zinc-blende GaP in F-43m, N on P's site next to S on P's site, charge 0, spin 1/2, about Cs symmetry, nucleus: S with 4 Ga at 2.40 to 2.59 Å, part of the defect, 2.59 Å from the atom with the most spin / r2SCAN on HSE06 geometries (remark: this charge is never the stable one) / ³³S quadrupolar coupling constant CQ: 5.65 MHz / spin-up minus spin-down electron count in the atom's Voronoi cell: 0.056 electrons
4H-SiC in P6_3mc, No. 186, C-site Cl paired with Si-site As, ground-state configuration in each charge state / DD-r2SCAN (remark: not checked against measurements) / relaxation volume ΔV_rel of the 0 charge state: 16.7 Å3 / strain derivative of the formation energy in charge state 0 under tensile biaxial strain in the (001) plane: -427 meV/% / lowest slope of formation energy vs. tensile strain among defect orientations, uniaxial stress along [100], charge 0: -187 meV/% / highest slope of formation energy vs. tensile strain among defect orientations, uniaxial stress along [100], charge 0: -136 meV/%
low-cristobalite SiO2(101) with 4.9 single silanol groups per square nanometre, reaction O-Ga(NMe2)2* + H → O-Ga(NMe2)* + HNMe2 (ligand's removal by a hydrogen atom; following O-H* + Ga(NMe2)3 → O-Ga(NMe2)2* + HNMe2; the grafted Ga is bonded to one O and one OH of the surface), 1.63 nm² simulation cell / ωB97M-V//r2SCAN+rVV10 with a CCSD(T) cluster correction (remark: not checked against measurements) / binding energy before reaction (negative if bound): 0.00 eV / ΔE_rxn from the separated reactants to the separated products: -0.61 eV / reaction energy from separated reactants to adsorbed products, before desorption: -1.61 eV / ΔE_des of the gaseous product: 0.99 eV
the transition state in the aqueous cleavage of the Ge-Ge bond of GeH2-Ge on an edge of a ten-atom cage cut from germanium and capped with H, as on a (100) face (a cluster model of germanium) by HF, 3 further explicit waters, etchant at 1 mol/L, direct path with no adduct; at this point: Ge-F forms, Ge-Ge breaks and 4 H transfers / ωB97M-V/SMD//B3LYP-D4 / Wiberg bond index of the Ge–Ge bond to the leaving group: 0.09 / IAO charge on the central Ge atom: 0.69 e / partial charge on the leaving germanium from intrinsic atomic orbital analysis: -0.23 e / WBI of the forming Ge–F bond: 0.52
cluster of 6 Nb atoms on Al(111), not reacted with the substrate / GGA-PBEsol (remark: the same calculation in r2SCAN+rVV10 missed its lab check; a larger cell may hold a lower, longer shape; rests on an intact structure that is metastable against reacting with the surface) / ΔE(upright or heaped − flat-lying): 0.24 eV
Co in Fm-3m, No. 225, interstitial C-C pair, 108-site cell, pair separation 4.33 Å, no common host neighbours, 6 Co neighbours per C / PBEsol on rescaled r2SCAN geometries (remark: not checked against measurements) / binding energy (positive for attraction): -0.041 eV
single Au atom adsorbed at a close-packed step of Pt(100) / transition-state theory on r2SCAN+rVV10 (remark: this method missed its lab check on barriers; the program warned about an electronic state) / jump rate per path over the step edge to the lower terrace at 25 °C: 9.7 s⁻¹ / jump rate per path over the step edge to the lower terrace at 100 °C: 1800 s⁻¹ / jump rate per path over the step edge to the lower terrace at 250 °C: 710000 s⁻¹ / jump rate per path over the step edge to the lower terrace at 400 °C: 1.9e+07 s⁻¹
O vacancy close to the o-HfO2(100)/a-Al2O3 heterointerface, 4.6 Å deep on the o-HfO2 side of interface 2, site bound to 3 Hf / HSE (remark: one site in one model) / net spin polarization N↑ − N↓ in charge state -2: 0.00 Bohr magnetons / shortest Hf-Hf distance across the vacancy in charge state -2: 3.09 angstrom
zircon (ZrSiO4), Si-site Rh / HSE (remark: the carriers may be the host's own; a charge may not be stable) / lowest stable defect charge state: -5 e
reaction Mo(N(CH3)2)4(g) + 16 H2O(g) → Mo(s) + 8 CO2(g) + 28 H2(g) + 2 N2(g) / r2SCAN+rVV10//rev-vdW-DF2 (remark: this method missed its lab check, putting depositions too far uphill) / electronic reaction energy ΔEr: 12.34 eV / reaction free energy at 200 °C with each gas at 1 bar: -4.30 eV / reaction free energy at 300 °C with each gas at 1 bar: -6.67 eV / reaction free energy at 400 °C with each gas at 1 bar: -9.12 eV
pristine Si(100) in the p(2×2) buckled-dimer reconstruction after an uptake of 10.2 Cl atoms nm⁻², recoil ejection of Cl from the surface, kick along the outward normal to the Cl atom, which has 1 Cl-Si bond to the surface and is outermost, 1.18 nm² cell at 0 K, one trajectory after a recoil of 3.683 eV, the departing fragment being the kicked atoms with any ligands that hung on them, less any that have broken away / r2SCAN molecular dynamics / maximum force holding the departing fragment back: 2.64 eV/Å / upward displacement of the departing fragment at the peak retarding force: 1.42 angstrom
clean Ge(100)-p(2×2) surface with asymmetric dimers, surface Ge atom (bonded to 3 Ge, and to Ti of the adsorbate; 0.3 Å below the adsorbate-free surface's top heavy atom) beside intact adsorbed Ti(NMe2)4, coverage 0.78 × 10¹⁴ cm⁻² / r2SCAN ΔSCF on r2SCAN+rVV10 geometries (remark: its lab check passed, but had no case like this; a 3p hole stands in for the 3d one) / Ge 3d5/2 BE (vs. E_vac of the adsorbate-free surface, one-point calibration to experiment): 33.22 eV / Ge 3d5/2 BE shift from the substrate signal: -0.58 eV / Ge 3d5/2 XPS shift due to initial-state effects, measured from the substrate's own peak: -0.53 eV / final-state relaxation term in BE(Ge 3d5/2) − BE(substrate Ge 3d5/2): -0.05 eV
HfZrO4 in Pc, No. 7, O-site C, at an O site coordinated by 1 Hf and 2 Zr (mean distance 2.11 Å), magnetic moment 0 μB in charge state 0 and 1 μB in charge state -1, metastable configuration in charge state -1 / HSE (remark: one charge is never the lowest (negative U); a lower electronic state was found; one vibration describes it poorly; from an extrapolated curve; such barriers missed their lab check, and real ones can be far lower) / classical electron capture barrier at charge 0 from the configuration coordinate diagram: 0.08 eV / activation barrier for capture of an electron at charge 0, Marcus model: 0.00 eV
amorphous indium zinc oxide with an atomic In:Zn ratio of 1:2, O atom (bonded to 1 In and 3 Zn at 1.91 to 2.22 Å), defect-free, melt-quenched sample 4 / LAK on r2SCAN geometries (remark: such values missed their lab check; a learned potential made the glass) / ¹⁷O QCC (C_Q): -1.17 MHz
Al(iPr-amd)(CH3) adsorbed on Al/Cu-terminated η2-CuAl(001) (axes b < c < a), iPr-amd: N,N'-diisopropylacetamidinate / rev-vdW-DF2 / d_min(Al–Cu), adsorbate Al to surface Cu: 2.38 angstrom / d_min(Al_ads-Al_surf): 2.90 angstrom / d_min(C–Al), adsorbate C to surface Al: 2.11 angstrom / d_min(N–Al), adsorbate N to surface Al: 2.02 angstrom / max. Al-C bond length (adsorbate): 2.52 angstrom / C-C bond length of the adsorbed species: 1.53 angstrom
1 ML H on diamond(111), i.e. one H atom per top-layer C atom, etch step (*C)3CH + H2O(g) → (*C)2CH(OH) + *CH (H2O breaking the C-C back bond), lateral cell size: 0.88 nm² / r2SCAN+rVV10 (remark: charges from the smooth valence density) / transition-state Bader charge summed over all atoms of the incoming gas: -0.51 e / summed Bader partial charge of the atoms supplied by the gas (after reaction, before product desorption): -0.57 e
reaction Ru(C6H6)(chd)* → Ru(C6H6)* + chd* on Al-terminated RuAl(100) precovered with 1.9 CH3CH(CH2)CH3 per nm², 1.61 nm² cell, chd: 1,3-cyclohexadiene / harmonic transition-state theory on RPBE//rev-vdW-DF2 (remark: no saddle, and the path may rise further; may be too fast, as any rise to the separated fragments isn't counted) / decadic logarithm of the reactive sticking coefficient at 300 °C in the absence of blocking by the layer: -42.6
amorphous In-Ga-Zn oxide (In:Ga:Zn = 5:1:6), O atom (bonded to 1 In and 3 Zn; to 1 In and 2 Zn without the defect; 2.89 Å from the defect) at an O vacancy (charge +2; the missing O was bonded to 2 In and 2 Zn; nearest metals Zn at 2.1 Å, In at 2.2 Å, In at 2.3 Å, Zn at 2.4 Å and Zn at 3.2 Å) / HSE06 on r2SCAN geometries (remark: such values missed their lab check; a learned potential made the glass) / ¹⁷O QCC (C_Q): -2.95 MHz
amorphous indium gallium oxide with an atomic In:Ga ratio of 1:5, O atom (bonded to 3 Ga; 2.87 Å from the defect) at an O vacancy holding one H (charge +1; as H on metal; the missing O was bonded to 3 Ga; nearest metals Ga at 1.9 Å, Ga at 2.1 Å, Ga at 2.4 Å, Ga at 3.4 Å and Ga at 3.6 Å) / r²SCAN (remark: such values missed their lab check; a learned potential made the glass; includes a lasting rearrangement of the glass) / ¹⁷O QCC (C_Q): 3.73 MHz / electric-field-gradient (EFG) asymmetry η: 0.09
a Ga dangling bond (backed by two As and one O) with Ge in place of the Ga near the interface of Al2O3 on Ga-terminated GaAs(001), 0.7 Å into the GaAs from interface 1, the upper cation-terminated (001) face of GaAs against Al2O3 / HSE (remark: one site in one model; this method missed its lab check) / isotropic hyperfine coupling constant A_iso of the 73Ge nucleus with the most spin density, charge state +1: -248.2 MHz
amorphous indium gallium oxide with an atomic In:Ga ratio of 1:1, Ga atom (bonded to 6 O at 1.86 to 2.21 Å), defect-free, melt-quenched sample 6 / LAK on r2SCAN geometries (remark: such values missed their lab check; a learned potential made the glass) / ⁷¹Ga C_Q: -22.3 MHz
O vacancy close to the o-HfO2(100)/a-SiO2 heterointerface, 1.9 Å into the amorphous SiO2 from interface 1, total charge 0, reaction: Si-Si + H2 → Si-H + H-Si / HISS (remark: one path at one site in one model; may include a change elsewhere in the stack; the products have a lower arrangement; not checked against measurements) / energy of the final state with respect to the neutral site plus free H2: 0.47 eV
interstitial oxygen in amorphous indium gallium zinc oxide (In:Ga:Zn = 3:1:2), site hosting a peroxo group at defect charge 0, one O neighboring Zn at 1.93 Å and In at 2.44 Å, its partner three In at 2.27, 2.31 and 2.32 Å, Fermi level at the bottom of the conduction band, with respect to 1/2 O2 / DD-PBE0 (remark: a learned potential made the glass; not checked against measurements, and a related check on crystals missed; one site in one model) / E_f (q = 0): 1.15 eV
aqueous hydrolysis of GeH3-OH at the Ge–O linkage, microsolvated by 3 additional waters, in pure water, associative channel / ωB97M-V/SMD//B3LYP-D4 (remark: this method missed its lab check) / electronic energy change on forming the reactant complex from the isolated reactants: -22.8 kJ mol⁻¹ / electronic energy of the first transition structure (Ge–O formation accompanied by 2 H transfers) measured from the reactants at infinite separation: 67.3 kJ mol⁻¹ / electronic energy of the intermediate (IM, adduct) relative to the separated-reactant asymptote: 66.8 kJ mol⁻¹ / ΔE‡_elec (separated reactants → TS2, Ge–O bond rupture, 2 × H transfer): 64.8 kJ mol⁻¹ / ΔE_elec of the product complex vs. separated reactants: -22.8 kJ mol⁻¹
P on Zr's site in amorphous Zr41Si11N48, mean over sites / PBEsol on r2SCAN geometries (remark: not checked against measurements; a learned potential made the glass; some hops differ from the host atom's; some hops don't start from their lowest state; sites were chosen for an easy hop of the host's atom) / defect-pair binding energy with a neighbouring V_Zr (positive: attractive, negative: repulsive): 0.18 eV / activation energy of the vacancy hop relative to that of Zr itself (difference in barriers minus vacancy binding): -1.15 eV
hexagonal GaN, Ga-site Cd paired with Ga-site Ca, charge -1, spin 1/2, about Cs symmetry, nucleus: N with 2 Ga at 1.90 Å, 1 Cd at 2.18 Å and 1 Ca at 2.24 Å, with the most spin / DD-PBE0 on HSE06 geometries / ¹⁴N Fermi contact hyperfine constant: 22.7 MHz / ¹⁴N dipolar HFCC A_dip (A∥ = A_iso + 2A_dip): 33.4 MHz / quadrupolar coupling constant CQ for nitrogen-14: 4.13 MHz / spin-up minus spin-down electron count in the atom's Voronoi cell: 0.709 electrons
one Pd adatom on a single-layer h-BN sheet / HSE06//r2SCAN+rVV10 (remark: the same calculation in r2SCAN+rVV10 missed its lab check on barriers) / adatom migration barrier for hopping in the most favorable direction: 0.147 eV
bare Au(111), ordered monolayer of the sulfonic acid C4H10O3S (R-SO3H → RSO3* + ½ H2, R = butyl) / r2SCAN+rVV10 on rev-vdW-DF2 geometries (remark: not checked against measurements; without the herringbone reconstruction; a small difference, which magnifies errors) / differential reaction energy per molecule from 3.43 to 3.92 molecules/nm² (negative = favorable): -1.3 eV / differential reaction energy per molecule from 3.92 to 4.58 molecules/nm² (negative = favorable): -0.8 eV
amorphous In-Ga-Zn oxide (In:Ga:Zn = 1:2:1), Ga atom (bonded to 4 O; 2.77 Å from the defect) at interstitial H (charge +1; as a hydroxyl; nearest metals Zn at 2.2 Å, Zn at 2.6 Å, Ga at 2.7 Å, Ga at 2.8 Å and In at 2.9 Å) / r²SCAN (remark: not checked against measurements; a learned potential made the glass; without the cell's charged background, about 0.2 eV higher per unit of positive charge; with the core hole its sign may differ) / Ga 1s BE shift (initial state only) vs. mean Ga BE of the defect-free film: 0.41 eV / initial-state ΔBE(Ga 1s) vs. the same atom without the defect: 0.19 eV
protolytic elimination of HF from SiF2(OH)2 + H2O to form SiF(OH)3 in the gas phase / r2SCAN-D4//ωB97X-D3(BJ) (remark: the same calculation in ωB97M-V missed its lab check on activation energies) / enthalpy barrier at 298 K with respect to the free reactants on the singlet potential energy surface: 74.7 kJ mol⁻¹
step IrCl3* + B* → IrCl2* + BCl* on Ir(111) with a preadsorbed B coverage of 21.3 nm⁻², periodic surface cell of 1.03 square nanometres / harmonic transition-state theory on optB88-vdW//rev-vdW-DF2 (remark: the same calculation in rev-vdW-DF2 missed its lab check on clean surfaces' barriers; the surface itself rearranges; it may split as it lands; the saddle has no imaginary mode on a rigid slab; the layer rearranges into a higher form than its reference, and a lower one may exist; the search may have missed a lower arrangement of the layer; the barrier may be too low, as DFT didn't follow the whole path; may be too fast, as any rise to the separated fragments isn't counted) / log10 of the forward rate constant in site⁻¹ s⁻¹ at 200 °C and unit coverages: 11.5 / log10 of the forward rate constant in site⁻¹ s⁻¹ at 300 °C and unit coverages: 11.8 / log10 of the forward rate constant in site⁻¹ s⁻¹ at 400 °C and unit coverages: 12.0
beta-Ga2O3 in C2/m, No. 12, Ga-site Ti paired with Ga-site Be, ground-state configuration in each charge state / HSE (remark: not checked against measurements) / change in defect formation energy at -1.5% volumetric strain under hydrostatic deformation, charge state 0: -117 meV / change in defect formation energy at +1.5% volumetric strain under hydrostatic deformation, charge state 0: 107 meV / formation enthalpy change of the defect in charge state 0 with -2% equibiaxial strain in the (001) plane: -264 meV / formation enthalpy change of the defect in charge state 0 with +2% equibiaxial strain in the (001) plane: 244 meV / strain-induced shift in formation energy for charge state q = 0, uniaxial stress along [100], ε = -1%: -19 meV / strain-induced shift in formation energy for charge state q = 0, uniaxial stress along [100], ε = +1%: 19 meV